v2-sregTM run on Ba₉In₄N (P1̄), neutral Ba vacancy defect (Vac_Ba) (3-fold site), 28-atom supercell finished: D(E) averaged from about 0.4 eV below to about 0.4 eV above EF = 1.072 states/eV per atom
GGA-PBEsol run on Ca₂Ni (Cmcm) finished: a = 4.143 Å, b = 19.71 Å, cell length c = 3.973 Å, ρ = 2.842 g/cm^3, average nearest-neighbor distance ⟨dNN⟩ = 2.751 Å, closest atom–atom distance = 2.319 Å
mBEEF run on BeZn₂TeSe₂ (Cm) (remark: doubtful: it includes the strain energy of another functional's geometry) finished: formation energy referenced to the P3m1 phases of BeZn₂Te₃ and BeZn₂Se₃ = 19.30 meV atom⁻¹
HISS run on TaW4Si10 (I4/mmm) finished: D(E) averaged from about 0.4 eV below to about 0.4 eV above EF = 0.122 states/eV per atom
LDA run on Au₂InSn(112̄0) slab (R3m), 5.9 Å slab (remark: doubtful) finished: D(E) averaged from about 0.2 eV below to about 0.2 eV above EF = 0.394 states/eV per atom
GGA-PBEsol run on Mo₃Cr₄ (I4/mmm) finished: calculated energy gap = 0.00 eV
PET-OMat-S+D3(BJ) (machine-learned potential) run on Cs₂GeI₄(100) slab (I4/mmm), 14.5 Å slab finished: surface formation energy = 0.18 J/m2
r²SCAN run on Cu (Fm3̄m), vanadium substitutional, sublattice concentration 1/27 finished: a = 3.592 Å, average distance from the dopant site to its 12 nearest neighbors = 2.559 Å, relative change in volume per atom = 1.451 %